DFT results

At the DFT-PBEsol level, boron monophosphide (Fmm2, no. 42) (remark: doubtful: it includes the strain energy of another functional's geometry) shows a relative total energy (P63/mmc phase taken as zero) of 7.61 meV per atom.
At the optB88-vdW level, Ti3SSe5 (P3m1, no. 156) (remark: without LO-TO splitting) shows a highest-frequency Γ mode without LO–TO splitting of 343 cm-1.
At the DFT-r2SCAN level, BaSrZr2O6 (P4/mmm) (+1.6% uniaxial strain along [001]) shows a me* of 0.52 m_0.
According to DFT-PBEsol, PbGe2Si3N8 (Pm) has a static dielectric constant ε0 of 13.7.
According to SevenNet-l3i5 (machine-learned potential), ordered Mg0.4Cd0.2Zn0.4O (R3m, no. 160) (ordered, space group R3m, 20% unlike pairs) has an atomic volume of 13.2 Å^3/atom.
According to DFT (LDA), PbIn (R-3m, no. 166) (in the HgIn lattice) has a mean density of states in a window of roughly ±0.2 eV centred on EF of 0.431 states/eV per atom and a mean Fermi velocity ⟨vF⟩ of 13.63 10⁵ m/s.
At the DFT-PBE level, blue gold (AuIn2) shows a mean density of states in a window of roughly ±0.2 eV centred on EF of 0.351 states/eV per atom and a mean Fermi velocity ⟨vF⟩ of 11.56 10⁵ m/s.
According to GLLB-SC, a 2D slab of ordered Sn0.5Ge0.5Se0.5Te0.5 (+1% uniaxial strain along the shortest lattice vector) has a computed electronic band gap of 1.24 eV.
At the DFT-PBE level, antiperovskite Fe2Ni2N (P4/mmm, no. 123) (+2.4% (001) biaxial strain) shows a strain along the (001) plane normal of -1.541 %.
At the DFT-PBE level, ordered Ge0.5Si0.5O2 (P-3m1, no. 164) shows an E_f of -2.09 eV/atom.
In experiments on unstrained ZnS (phase not stated), the static permittivity is 8.32. According to DFT-PBEsol, wurtzite zinc(II) sulfide (-0.8% (0001) biaxial strain) has a static dielectric constant ε0 of 8.7.
At the DFT-PBE level, full-Heusler Ni2MnSn (remark: without LO-TO splitting) shows a highest-frequency Γ mode without LO–TO splitting of 209 cm-1.